With r²SCAN+rVV10, we obtain for an MFM capacitor at V = 0 (film: Pca21 Hf0.5Zr0.5O2 (001), both electrodes: NbN (111) with Nb termination) (d = 8 cation planes, ordered cation sublattice, B1-phase NbN strained to be commensurate with the film, one domain, abrupt junctions, P referred to the cubic fluorite parent phase) (remark: this method missed its lab check; an electrode reconstructed; includes any change in the interface's bonding) an effective screening length of 0.056 Å.